First-principles data

Within DFT (PBEsol), orthorhombic Cd₅FeZr₆ in Immm (under 6 GPa) is found to have a volume of 19.0 Å3/atom.
Within hybrid DFT (HSE06), hexagonal C₂SeSnZr₄ in P-6m2 is found to have a volume of 17.1 Å3/atom.